trigonal Sr<sub>3</sub>Sc<sub>2</sub>IrO<sub>9</sub> [P-3m1] / r²SCAN + SOC / orbital moment per Ir atom for M ∥ [0.35 0.70 1]: -0.027 Bohr magnetons / orbital moment per Ir atom for M ∥ [0.50 1 −0.35]: -0.022 Bohr magnetons
tetragonal Fe<sub>6</sub>GeSi [P4/mmm] / r²SCAN + SOC / m<sub>L</sub>(Si) with spins along the c direction: -0.004 Bohr magnetons / silicon orbital moment m<sub>orb</sub> for S ∥ a: -0.003 Bohr magnetons
tetragonal Co<sub>2</sub>RhPt<sub>9</sub> [P4/mmm] / r²SCAN + SOC / m<sub>L</sub>(Co) with spins along the c direction: 0.042 Bohr magnetons / cobalt orbital moment m<sub>orb</sub> for S ∥ a: 0.053 Bohr magnetons
trigonal AgMnSe<sub>2</sub> [P-3m1] / r²SCAN + SOC / m<sub>L</sub>(Mn) with spins along the c direction: 0.018 Bohr magnetons / m<sub>L</sub>(Se) with spins along the c direction: 0.014 Bohr magnetons / manganese orbital moment m<sub>orb</sub> for S ∥ a: 0.018 Bohr magnetons / selenium orbital moment m<sub>orb</sub> for S ∥ a: 0.016 Bohr magnetons
tetragonal Fe<sub>5</sub>ZnGa<sub>2</sub> [I4/mmm] / r²SCAN + SOC / m<sub>L</sub>(Zn) with spins along the c direction: -0.001 Bohr magnetons / m<sub>L</sub>(Ga) with spins along the c direction: 0.000 Bohr magnetons / zinc orbital moment m<sub>orb</sub> for S ∥ a: -0.002 Bohr magnetons / gallium orbital moment m<sub>orb</sub> for S ∥ a: -0.002 Bohr magnetons
tetragonal BaFeRuP<sub>2</sub> [I-4m2] / r²SCAN + SOC / orbital moment μ<sub>L</sub> of Fe with magnetisation parallel to [1 −1 0]: 0.062 Bohr magnetons / orbital moment μ<sub>L</sub> of Fe with magnetisation parallel to [110]: 0.062 Bohr magnetons
hexagonal HfFe<sub>4</sub>B [P6/mmm] / r²SCAN + SOC / m<sub>L</sub>(B) with spins along the c direction: 0.000 Bohr magnetons / boron orbital moment m<sub>orb</sub> for S ∥ a: -0.002 Bohr magnetons
rhombohedral Ca<sub>3</sub>FeRhO<sub>6</sub> [R-3c] / r²SCAN + SOC / orbital moment per Fe atom for M ∥ [0.06 0.03 1]: 0.018 Bohr magnetons / m<sub>orb</sub>(Fe) for M ∥ b: 0.013 Bohr magnetons
tetragonal Ti<sub>2</sub>FeNiPt<sub>2</sub>Ga<sub>2</sub> [P-4m2] / r²SCAN + SOC / m<sub>L</sub>(Fe) with spins along the c direction: 0.024 Bohr magnetons / iron orbital moment m<sub>orb</sub> for S ∥ a: 0.025 Bohr magnetons
rhombohedral Cr<sub>2</sub>GeC [R-3m] / r²SCAN + SOC / m<sub>L</sub>(Cr) with spins along the c direction: -0.014 Bohr magnetons / m<sub>L</sub>(Ge) with spins along the c direction: 0.003 Bohr magnetons / chromium orbital moment m<sub>orb</sub> for S ∥ a: -0.007 Bohr magnetons / germanium orbital moment m<sub>orb</sub> for S ∥ a: -0.001 Bohr magnetons
hexagonal Zr<sub>2</sub>MnFe<sub>3</sub> [P6<sub>3</sub>/mmc] / r²SCAN + SOC / m<sub>L</sub>(Zr) with spins along the c direction: -0.019 Bohr magnetons / m<sub>L</sub>(Mn) with spins along the c direction: -0.005 Bohr magnetons / m<sub>L</sub>(Fe) with spins along the c direction: 0.045 Bohr magnetons / zirconium orbital moment m<sub>orb</sub> for S ∥ a: -0.023 Bohr magnetons / manganese orbital moment m<sub>orb</sub> for S ∥ a: 0.001 Bohr magnetons / iron orbital moment m<sub>orb</sub> for S ∥ a: 0.043 Bohr magnetons
α-MnS [Fm-3m] / r²SCAN + SOC / orbital moment μ<sub>L</sub> of Mn with magnetisation parallel to [1 1 −1]: 0.006 Bohr magnetons / orbital moment μ<sub>L</sub> of Mn with magnetisation parallel to [1 −1 0]: 0.006 Bohr magnetons
MnCu4Sn [F-43m] / r²SCAN + SOC / orbital moment μ<sub>L</sub> of Mn with magnetisation parallel to [1 −1 1]: 0.010 Bohr magnetons / orbital moment μ<sub>L</sub> of Mn with magnetisation parallel to [110]: 0.010 Bohr magnetons
NiPd [R-3m] / r²SCAN + SOC / palladium orbital moment m<sub>orb</sub> for S ∥ a: 0.021 Bohr magnetons
tetragonal Mn<sub>3</sub>FeN<sub>4</sub> [I-42m] / r²SCAN + SOC / m<sub>L</sub>(Fe) with spins along the c direction: 0.024 Bohr magnetons / iron orbital moment m<sub>orb</sub> for S ∥ a: 0.025 Bohr magnetons
MnTiO4 [I-4m2] / r²SCAN + SOC / m<sub>L</sub>(Mn) with spins along the c direction: -0.016 Bohr magnetons / manganese orbital moment m<sub>orb</sub> for S ∥ a: -0.015 Bohr magnetons